Simulation summary

formula; theory; Hirshfeld partial charge on the Ta atom of the first reactant [e]; bond distance d(P–H) (reactant 2, reacting bond) [Å]; Mayer bond order (MBO) of the reactive P–H bond in the second reactant; net atomic charge of P in the second reactant from Hirshfeld analysis [e]
gas-phase oxidative addition TaHCp2 + PH3 → TaH2(PH2)Cp2; ωB97X-D3(BJ); 0.24; 1.42; 0.98; 0.02